Ag2AlTe3 [Cc], neutral Te vacancy (site 3 of 3), 36-atom cell, from the pure elements / mBEEF (remark: doubtful: it includes the strain energy of another functional's geometry) / E_f 1.40 eV
ordered Ta0.25Nb0.75N [Amm2], neutral tantalum-on-niobium antisite (TaNb) (site 2 of 3), 24-atom simulation cell, with respect to the elemental phases / SevenNet-l3i5 (machine-learned potential) / E_f -0.20 eV
V3Nb2HfN6 [P3m1], neutral hafnium-on-niobium antisite (Hf_{Nb}) (site 2 of 2), 48-atom simulation cell, with respect to the elemental phases / DFT-r2SCAN (remark: doubtful) / E_f -0.63 eV
Mg3Zn2Sn [P4/mmm], neutral Zn vacancy, 54-atom cell, from the pure elements / DFT-r2SCAN / E_f 0.29 eV
InSc7 [Fm-3m], neutral scandium monovacancy (VSc) (next to 2 In and 10 Sc), 32-atom supercell, Sc-rich conditions / DFT-PBEsol / E_f 1.92 eV
Pt5YMg4 [P4/mmm], neutral platinum monovacancy (VPt) (site 1 of 3), 40-atom simulation cell, with respect to the elemental phases / vdW-DF2 (remark: doubtful: it includes the strain energy of another functional's geometry) / E_f 1.66 eV
Al6Ba5 [P-6m2], neutral barium monovacancy (VBa) (16-fold site), 33-atom supercell, Al-rich conditions / r2SCAN+D4 / E_f 1.05 eV
Sn3Pd4LaBa2 [P-4m2], neutral palladium monovacancy (VPd) (site 3 of 3), 30-atom simulation cell, with respect to the elemental phases / MACE-MPA-0 (machine-learned potential) / E_f 1.55 eV